First-principles data

[HSE06-D3(BJ)//r2SCAN+rVV10 with a ωB97M-V cluster correction] H-terminated Si(001)-(2×1) with rebonded SB steps, reaction H* + H* → H2(g) (recombinative desorption) at the two atoms of the upper terrace's last dimer (Si-H and Si-H), A = 4.73 nm² per surface cell (remark: not checked against measurements; a bare dimer is flat rather than buckled in some state): energy change of reaction up to the adsorbed products = 2.20 eV
[r2SCAN+rVV10//rev-vdW-DF2] reaction Ru(Cp)* → Ru(cyclo[CCHCHCHCH])* + H* on Ru(0001) precovered with 3.9 N per nm², in-plane cell area 1.02 nm² (remark: this method puts whole depositions too far uphill; the layer rearranges into a higher form than its reference, and a lower one may exist; the search may have missed a lower arrangement of the layer): reaction energy with each species adsorbed separately = 0.68 eV
[ωB97M-V//r2SCAN+rVV10] fluorinated (-111)-oriented slab of monoclinic ZrO2 with 18.0 × 10¹⁴ fluorine atoms per cm², ligand transfer F* + Si(CH3)4 → CH3* + SiF(CH3)3, which hands CH3 to a top Zr atom (originally bonded to 5 F and 3 O), surface area of 1.33 nm² per cell (remark: not checked against measurements; other bonds change too; the product has a lower form; the starting site has a lower form; the surface is metastable, as it has a lower form): overall reaction energy, separated reactants to separated products = 1.36 eV, energy change on desorption of the gaseous product = 1.32 eV
[rev-vdW-DF2] decomposition Al(CH3)I* → Al(CH3)* + I* over Al-terminated γ-TiAl(110) (remark: this method puts whole depositions too far uphill): reaction energy with each species adsorbed separately = -0.01 eV
[r2SCAN+rVV10//rev-vdW-DF2] cleavage of a bond to H in SiH3N(C(CH3)(NCH3))(CH3)* forming SiH2N(C(CH3)(NCH3))(CH3)* and H* on CsCl-type RuSi(110) terminated by a mixed Ru/Si layer (remark: not checked against measurements): reaction energy with each species adsorbed separately = -0.18 eV
[optB88-vdW//rev-vdW-DF2] HCN* dissociation to CH* and N* on C54-phase TiSi2(131) with mixed Si/Ti termination (indexed with a < b < c) (remark: not checked against measurements; the surface itself rearranges): reaction energy with each species adsorbed separately = -1.16 eV
[RPBE//rev-vdW-DF2] reaction Al(Me-amd)(CH3)* → Al(Me-amd)* + CH3* on Al-terminated θ-CuAl2(001), Me-amd: N,N'-dimethylacetamidinate (remark: this method puts whole depositions too far uphill): reaction energy with each species adsorbed separately = 0.48 eV
[r2SCAN+rVV10//rev-vdW-DF2] splitting of CH2NH* into CH2* and NH* on the scandium/silicon-terminated (010) face of ScSi (c the shortest axis, b the longest) (remark: not checked against measurements; the program warned about an electronic state): reaction energy with each species adsorbed separately = 0.00 eV